Computed values

Q: What does r2SCANh give for triclinic Sr16Ca7AlW7SbO48 [P1, #1]?
A: The magnetic moment is 0.00 μB/atom.

Q: What does HSE06 give for trigonal K2PdS [P3121, #152]?
A: The magnetic moment is 0.00 μB/atom.

Q: What does r2SCAN+rVV10 give for monoclinic In2Se5 [C2/m, #12]?
A: The magnetic moment is 0.00 μB/atom.

Q: What does r2SCAN give for cubic Ag3VTe4 [P-43m, #215]?
A: The magnetic moment is 0.00 μB/atom.

Q: What does r2SCAN give for orthorhombic BaAc3Cu2N4 [Amm2, #38]?
A: The magnetic moment is 0.00 μB/atom.

Task: estimate the r2SCAN+rVV10 result for GaAl2As3 [I-4m2].
Answer: magnetic moment 0.00 μB/atom

Q: What does r2SCAN+rVV10 give for LiZn3InS5 [C2]?
A: The magnetic moment is 0.00 μB/atom.

Task: estimate the r2SCAN+rVV10 result for rhombohedral Pb14GdAgS16 [R-3m, #166] (remark: the magnetic order is undecided).
Answer: magnetic moment 0.22 μB/atom

Task: estimate the r2SCANh result for rhombohedral Cu3Pd12SnS7 [R3m, #160].
Answer: magnetic moment 0.00 μB/atom

Q: What does r2SCAN give for tetragonal MnFeCo4Si2 [P4/mmm, #123]?
A: The magnetic moment is 1.38 μB/atom.
Experiment gives Co2Fe0.5Mn0.5Si (alloy, Heusler, Fm-3m) a saturation moment per atom of 1.38 μB (epitaxial film, low temperature, SQUID magnetometry).

Q: What does r2SCAN give for Zr5Ge3 [Pnma]?
A: The magnetic moment is 0.00 μB/atom.

Task: estimate the r2SCAN+rVV10 result for rhombohedral LiYS2 [R-3m, #166].
Answer: magnetic moment 0.00 μB/atom

Task: estimate the r2SCAN result for orthorhombic MgVOsIr [Pmma, #51].
Answer: magnetic moment 0.00 μB/atom

Task: estimate the HSE06+D3 result for (NH4)8(BrO4)(IO4)7 [C2].
Answer: magnetic moment 0.00 μB/atom

Task: estimate the r2SCAN+rVV10 result for hexagonal CsBiO3 [P63/mmc, #194].
Answer: magnetic moment 0.00 μB/atom

Q: What does r2SCAN+rVV10 give for CF2 [Pnma]?
A: The magnetic moment is 0.00 μB/atom.

Q: What does r2SCAN+rVV10 give for Rh5Ge2Bi [Pbam]?
A: The magnetic moment is 0.00 μB/atom.

Task: estimate the r2SCAN+rVV10 result for TlInGe4Se6S4 [I-4].
Answer: magnetic moment 0.00 μB/atom

Task: estimate the r2SCAN result for monoclinic NiPd3Si4 [Pm, #6].
Answer: magnetic moment 0.00 μB/atom

Task: estimate the r2SCAN+U result for orthorhombic K2NiO3 [Pnma, #62].
Answer: magnetic moment 0.00 μB/atom

Q: What does HSE06 give for BaIrF6 [R-3] (remark: the magnetic order is undecided)?
A: The magnetic moment is 0.12 μB/atom.

Task: estimate the r2SCAN result for orthorhombic Ni2RuIn6Te [Fmm2, #42].
Answer: magnetic moment 0.00 μB/atom

Task: estimate the r2SCAN result for monoclinic Cr3Nb9S16 [C2/m, #12] (remark: the magnetic order is undecided).
Answer: magnetic moment 0.19 μB/atom

Task: estimate the r2SCAN result for monoclinic Sr3SnNb8O24 [C2, #5].
Answer: magnetic moment 0.00 μB/atom

Task: estimate the r2SCAN+D4 result for Ge4Te3S [R3m].
Answer: magnetic moment 0.00 μB/atom

Task: estimate the r2SCAN result for V3Tc2Al [Cmmm] (remark: the magnetic order is undecided).
Answer: magnetic moment 0.27 μB/atom

Q: What does SCAN give for tetragonal Ti2Ru3Ga2 [I4/mmm, #139]?
A: The magnetic moment is 0.00 μB/atom.

Q: What does HSE06 give for hexagonal Y3CuSiSe7 [P63, #173]?
A: The magnetic moment is 0.00 μB/atom.

Q: What does r2SCAN give for tetragonal Ta3Co2Au2 [I4/mmm, #139]?
A: The magnetic moment is 0.00 μB/atom.

Q: What does r2SCAN give for rhombohedral Zr6Ru6OsAl [R-3, #148]?
A: The magnetic moment is 0.00 μB/atom.

Q: What does LDA give for Mg2Rh2Hg [Cmcm]?
A: The magnetic moment is 0.00 μB/atom.

Task: estimate the r2SCAN result for rhombohedral NpNbC2 [R-3m, #166].
Answer: magnetic moment 0.00 μB/atom